Calculated properties

- amorphous SiO2 surface with an OH density of 4.1 nm⁻², inhibitor layer of tris(dimethylamino)(methyl)silane (bound by SiMe(NMe2)3 + H* → SiC5H15N2* + C2H7N), surface cell area 1.45 nm², 0.7 molecules nm⁻²: r2SCAN+rVV10 (remark: one patch of a glass that a learned potential made; the slab has a lower form) highest occupied state of the slab referenced to the vacuum level -5.49 eV, energy of the slab's lowest empty electronic level with the vacuum level at zero -1.46 eV
- a-InGaZnO4 at a low density of 4.75 g/cm³, Zn atom (bonded to 4 O; 3.42 Å from the defect) at interstitial H (charge +1; as a hydroxyl; nearest metals Zn at 2.5 Å, Ga at 2.6 Å, Zn at 2.6 Å, In at 2.6 Å and In at 2.8 Å): LAK on r2SCAN geometries (remark: such values missed their lab check; a learned potential made the glass) ⁶⁷Zn quadrupolar coupling constant C_Q 28.1 MHz
- Al(Me-amd)(CH3)2 adsorbed on Ru(10-15), Me-amd: N,N'-dimethylacetamidinate: detailed balance with unit sticking on r2SCAN+rVV10//rev-vdW-DF2 (remark: the same calculation in rev-vdW-DF2 missed its lab check on binding energies; some starts fell apart, so it may be short-lived) log10 of the desorption rate constant in s⁻¹ at 200 °C -16.4, log10 of the desorption rate constant in s⁻¹ at 300 °C -9.8, log10 of the desorption rate constant in s⁻¹ at 400 °C -5.1
- non-crystalline In-Ga oxide of metal composition In:Ga = 1:2, O atom (bonded to 1 In and 2 Ga; 2.79 Å from the defect) at interstitial H (charge -1; as a hydroxyl; nearest metals Ga at 2.5 Å, In at 2.6 Å, Ga at 2.7 Å, In at 2.7 Å and In at 3.5 Å): LAK on r2SCAN geometries (remark: such values missed their lab check; a learned potential made the glass; metals trap two of the electrons, and in HSE06 such forms are almost never as stable as charge +1; includes a lasting rearrangement of the glass) ¹⁷O quadrupole coupling C_Q (eQV_zz/h) 4.95 MHz